Calculated properties

| Formula | Symmetry | Theory | Remark | ΔH_mix relative to Ta3NbO10 (Pm) and NbV3O10 (Pm) [meV atom⁻¹] |
|---|---|---|---|---|
| monoclinic TaNbV2O10 | Pm, monoclinic | PBEsol | doubtful: it relaxed to a cell whose proportions differ from the given one's by over 8% | 14.29 |
| Ta2NbVO10 | Pm | PBEsol | doubtful: the cell isn't fully relaxed | 11.99 |